DFT results

Calculations on the reaction La(acac)3* + 3 H* (on O) → La vacancy holding 3 H + La(acac)3(g) at a top La atom (originally bonded to 6 O) on unfunctionalized hexagonal La$_2$O$_3$(0001) (1.20 nm² cell) with r2SCAN+rVV10 (remark: not checked against measurements; a state may be metastable; crowded by its periodic images) yield a desorption energy of the etch product of 4.53 eV. With transition-state theory on rev-vdW-DF2//r2SCAN+rVV10, we obtain for the reaction [CH3S]* + HfCp(NMe2)3 → NMe2* + [CH3S]Hf(C5H5)(NMe2)2 (HfCp(NMe2)3 = (cyclopentadienyl)tris(dimethylamido)hafnium) at a full inhibitor layer of methanethiol (bound by MeSH → CH3S* + ½ H2; 8.1 per nm²), less one molecule per cell, on bare W(110) (1.48 nm² cell, gas at 10 Pa) (remark: not checked against measurements; from a constrained structure, not a true saddle; its electronic state is in doubt; the reference layer relaxed to a lower form; with estimated vibrations) a log10 of the rate constant of the reaction from the adsorbed state in s⁻¹ (250 °C) of -42.1. Calculations on adsorbed layer of C atoms on Al/Ru-terminated RuAl(110) (1.01 nm² cell) with optB88-vdW//rev-vdW-DF2 (remark: not checked against measurements; lies above a mixture of thinner and denser layers in rev-vdW-DF2) yield a mean formation energy per adsorbate (9.9 per nm², against CH4(g) and H2(g)) of 2.32 eV. Calculations on zinc blende Al$_{0.83}$Sc$_{0.17}$N doped with 16.7% In on the cation sites (stress-free, one quasi-random Al32Sc8In8N48 cell) with r2SCAN (remark: not checked against measurements) yield an energy relative to the wurtzite phase of 61.2 meV per formula unit. Calculations on an N vacancy in an O-enriched stack of amorphous Ta$_2$O$_5$ between TiN(001) electrodes, 5.2 extra O per nm² (4.3 Å inside the electrode from interface 1, at a site bonded to 6 Ti, 8.6×10¹³ per cm²) with PBEsol (remark: one site in one model; only its sign was checked against measurements) yield a shift of the electron barrier (positive if the effective work function rises) of 0.04 eV. With HSE06-D3(BJ) on r2SCAN+rVV10 geometries, we obtain for one NH3 molecule on free-standing monolayer h-BN with a ten-atom hole (two fused rings) whose 8 rim atoms each carry one H (the relaxed defect's two sides differ, and one is called the upper, in its physisorption well on the upper side) a calculated gap between the filled and empty levels at Γ (in a periodic sheet of 94 atoms) of 5.50 eV. With HSE06-D3//r2SCAN+rVV10, we obtain for dicobalt hexacarbonyl tert-butylacetylene adsorbed on hydroxylated anatase TiO2(001), with 4.7 terminal OH per nm² (coverage 0.78 per nm², intact) (remark: not checked against measurements; the real surface's reconstruction is left out) an adsorption energy (negative if bound) of -1.29 eV. With scalar-relativistic ωB97M-V, we obtain for a single gas-phase pair of neutral Al and Cs atoms (lowest electronic state found, spin-unrestricted) (remark: unlike r2SCAN's) a net number of unpaired spins (0.8 Å apart) of 2, a net number of unpaired spins (0.9 Å apart) of 2 and a net number of unpaired spins (1 Å apart) of 2. Calculations on V_O + H near the interface of a-SiO$_2$ on a-InGaZnO$_4$ (model 2) (2.1 Å into the amorphous InGaZnO4 from interface 2) with HSE06 (remark: one site in one model; shallow levels aren't counted; the passivant doesn't stay bonded at the defect; its depth differs with its charge) yield a stable charge across the gap of amorphous InGaZnO4 of 3 e. With one-shot HSE06 on r2SCAN+rVV10 orbitals and geometries, we obtain for an m-HfO$_2$ ($\bar{1}$11) slab in vacuum (P21/c, 6 cation layers) (bare, doped with 1 La for Hf and 1 F for O per 44 Å² cell, dopants in the second cation layer) (remark: not checked against measurements) a solution energy (taking up hexagonal La2O3 and HF and giving off monoclinic HfO2 and H2O) of 0.191 eV per La. With PBEsol, we obtain for perovskite SrZrO3 with 6 Ba for Sr in 8 formula units (one quasi-random cell, stress-free, space group P21/m, pseudocubic axes a ≤ b ≤ c) (remark: not checked against measurements) a lattice constant a of 4.145 Å, a lattice constant b of 4.149 Å, a lattice constant c of 4.179 Å, a volume per formula unit of 71.88 Å³, a mean bond angle at the anions that join octahedra of 166.6 degrees and a largest deviation of a cell angle from 90° of 0.1 degrees. With r2SCAN on r2SCAN+rVV10 geometries, we obtain for a Cl atom (in Cl3Si; bonded to Si; one of 3 alike) of reacted SiHCl3 (split into Cl3Si (on O) and H (on Si)) on dried amorphous SiO2, with strained, exposed Si and 1.4 free OH per nm² (coverage 0.69 per nm²) (remark: one small patch, and a learned potential made the glass; the surface is metastable, as it has a lower form; other products may be lower) a Bader charge of Cl (ground state) of -0.73 e, a Bader charge of Cl (with the core hole, counting its charge) of 0.05 e, an adsorbate's gain of Bader electrons with the core hole (which overstates the charge transfer) of 0.08 and a range of the initial-state Cl 2p3/2 shifts over the like atoms (highest less lowest) of 0.07 eV. Calculations on Se_S in free-standing monolayer 2H-MoS$_2$ with HSE06 (remark: such sites, shapes and spins missed their lab check) yield a net spin moment (charge 0) of 0.0 μB, a distance from the Se atom to its nearest neighbour, Mo (charge 0) of 2.51 Å and a Bader charge of the Se atom (charge 0) of -0.45 e. With BEEF-vdW on rescaled rev-vdW-DF2 geometries, we obtain for the As_Ni defect 0.3 Å beneath the Ni/Si-terminated (111) surface of NiSi (axes b < a < c, As relaxes off the site) (remark: the same calculation in rev-vdW-DF2 missed its lab check on pure metals; reference state: metastable, as a structure with a displaced host atom lies over 1 eV lower) a segregation energy (from the like site 4.0 Å deep, negative if this site is favored) of -2.89 eV. Calculations on the aqueous cleavage of the Si-N bond of Si(NH2)2F-NH2 (a cluster model of silicon nitride) by H3PO4 (3 further explicit waters, etchant at 1 mol/L, associative path) with LC-ωPBE-D3(BJ)/SMD//B3LYP-D4 (remark: this method missed its lab check) yield a Gibbs energy of the reactant complex relative to the separated reactants (25 °C) of 1.1 kJ/mol, a Gibbs energy of the first transition state relative to the separated reactants (Si-O forms, 25 °C) of 10.1 kJ/mol, a Gibbs energy of the first intermediate relative to the separated reactants (adduct, 25 °C) of -39.5 kJ/mol, a Gibbs energy of the second transition state relative to the separated reactants (H transfer, 25 °C) of -35.1 kJ/mol, a Gibbs energy of the second intermediate relative to the separated reactants (adduct, 25 °C) of -73.6 kJ/mol and a Gibbs energy of the third transition state relative to the separated reactants (Si-O forms, 25 °C) of -38.4 kJ/mol. Calculations on the Na$_{\mathrm{Zn}}$ defect in wurtzite zinc oxide (P6$_3$mc) (charge -1, atom: Zn with 4 O at 1.91 to 1.99 Å, 3.2 Å from the defect) with PBEsol ΔSCF on r2SCAN geometries (remark: such values missed their lab check, which had only other elements) yield a core-level Zn 2p binding-energy shift (relative to the perfect crystal) of -0.50 eV.